{"compound": "tetragonal Lu12Cr2Sn3", "space_group": "I4/mmm", "method": "PBE", "atomic volume [Å3/atom]": 25.9}
{"compound": "orthorhombic Pd2Ge", "space_group": "Pnma", "method": "PBE", "density ρ [g cm⁻³]": 10.16, "avg. NN distance rNN [Å]": 2.486, "a-axis length [Å]": 6.518, "unit-cell edge length b [Å]": 3.763, "lattice parameter c [Å]": 7.611, "avg. NN distance at the Pd site (13 neighbors) [Å]": 2.907, "lab value": "Pd2Ge (Fe2P type, P-62m): density = 10.69 g/cm³ (X-ray density)"}
{"compound": "tetragonal Rb2Zr2O5", "space_group": "P4/mmm", "method": "PBEsol", "remark": "doubtful: it includes the strain energy of another functional's geometry", "formation energy per atom [eV/atom]": -2.75}
{"compound": "monoclinic HfTaGe2Si2", "space_group": "C2", "method": "SevenNet-0 (machine-learned potential)", "GH [GPa]": 53.66, "Young's modulus E in the Hill approximation [GPa]": 143.5, "polycrystalline Poisson's ratio ν (Hill average)": 0.337, "polycrystalline longitudinal elastic wave velocity vl [km/s]": 4.776, "isotropic aggregate VS [km/s]": 2.369, "Debye temperature ΘD from the average sound velocity [K]": 312.6}
{"compound": "orthorhombic strontium titanate", "space_group": "Amm2", "system": "+3% uniaxial strain along [001], other dimensions held", "method": "rigid-ion Morse (force field)", "remark": "doubtful", "E_strained − E_unstrained [meV/atom]": 10.00, "axial stress under uniaxial loading (tensile positive) [GPa]": 8.571}
{"compound": "orthorhombic In3P2Sb", "space_group": "Imm2", "method": "PBE", "remark": "doubtful: it includes the strain energy of another functional's geometry", "formation energy per atom [eV/atom]": -0.17}
{"compound": "Ga2AlNP2", "space_group": "P3m1", "method": "PBEsol", "bulk modulus K [GPa]": 98}
{"compound": "monoclinic Tl2N2O3S3", "space_group": "Pm", "method": "revPBE", "atomic volume [Å3/atom]": 23.6}
{"compound": "Hf3Ti3N4O6", "space_group": "Cm", "system": "+2.4% biaxial strain in the (001) plane, other dimensions held", "method": "PBEsol", "E_strained − E_unstrained [meV/atom]": 20.00, "mean in-plane stress σ∥ (positive = tensile) [GPa]": 10.34}
{"compound": "hexagonal MnNiGe", "space_group": "P63/mmc", "system": "+3% uniaxial strain along [1-100]", "method": "PBE", "a-axis length [Å]": 4.165, "lattice parameter c [Å]": 5.238, "density ρ [g cm⁻³]": 8.036, "avg. NN distance rNN [Å]": 2.451, "minimum first-shell coordination distance d_min of Ge [Å]": 2.367, "largest Ge–ligand distance in the first coordination shell [Å]": 2.778, "lab value": "unstrained MnNiGe (Ni2In type, P63/mmc): a = 4.066, c = 5.392 Å"}
{"compound": "CdZrCSe", "space_group": "P3m1", "system": "-1% uniaxial strain along [0001]", "method": "SevenNet-l3i5 (machine-learned potential)", "atomic volume [Å3/atom]": 23.7}
{"compound": "monoclinic Pt2CoNi", "space_group": "P2/m", "method": "PBE", "net spin moment [μB/atom]": 0.79}
{"compound": "orthorhombic Ru7Ni3", "space_group": "Amm2", "system": "+1.6% biaxial strain in the (100) plane, other dimensions held", "method": "PET-OMat-S (machine-learned potential)", "E_strained − E_unstrained [meV/atom]": 12.11, "mean in-plane stress σ∥ (positive = tensile) [GPa]": 8.957}
{"compound": "rhombohedral bismuth nickelate", "space_group": "R3c", "system": "+3% biaxial strain in the (11-20) plane", "method": "PBE", "lattice parameter c [Å]": 13.82, "density ρ [g cm⁻³]": 8.625, "avg. NN distance rNN [Å]": 2.050, "minimum first-shell coordination distance d_min of Ni [Å]": 1.958, "largest Ni–ligand distance in the first coordination shell [Å]": 2.064, "strain component in the direction normal to (11-20) [%]": -2.599}
{"compound": "monoclinic GeSiO4", "space_group": "P21", "method": "LDA", "remark": "doubtful", "hole effective mass (harmonic mean over directions) [m_0]": 3.491}
{"compound": "trigonal ZrTaWC3", "space_group": "P-3m1", "system": "P-3m1 order with 33% unlike pairs", "method": "LDA", "density of states within about 0.4 eV of the Fermi energy [states/eV per atom]": 0.321}
{"compound": "cubic PtCoGe", "space_group": "F-43m", "method": "r2SCAN+rVV10", "density of states within about 0.2 eV of the Fermi energy [states/eV per atom]": 0.484, "mean Fermi speed [10⁵ m/s]": 5.964}
{"compound": "tetragonal SiGe", "space_group": "I-4m2", "method": "PBE+SOC", "density of states within about 0.2 eV of the Fermi energy [states/eV per atom]": 0.360, "mean Fermi speed [10⁵ m/s]": 13.51}
{"compound": "In2SeS", "system": "ultrathin sheet", "method": "HSE06@PBE", "calculated band-gap energy [eV]": 2.72}
{"compound": "rhombohedral CrVO3", "space_group": "R32", "method": "MACE-MPA-0 (machine-learned potential)", "remark": "without LO-TO splitting", "maximum zone-center phonon frequency (no LO-TO splitting) [cm-1]": 700}
{"compound": "Cu2GaScO4", "space_group": "P-3m1", "system": "on the lattice of Cu2GaAlO4", "method": "PBEsol", "remark": "without LO-TO splitting", "maximum zone-center phonon frequency (no LO-TO splitting) [cm-1]": 836}
{"compound": "rhombohedral YNbC2", "space_group": "R-3m", "method": "r2SCAN", "N(EF) [states/eV per atom]": 0.153, "mean Fermi speed [10⁵ m/s]": 5.410}
{"compound": "tetragonal AgInV2O6", "space_group": "P4/mmm", "system": "at 8 GPa", "method": "PBEsol", "density of states within about 0.2 eV of the Fermi energy [states/eV per atom]": 0.391, "spin polarization P close to the Fermi level [%]": -4.75}
{"compound": "orthorhombic copper cobalt tin sulfide", "space_group": "Fmm2", "system": "+2% biaxial strain in the (001) plane", "method": "SCAN", "net spin moment [μB/atom]": 0.00}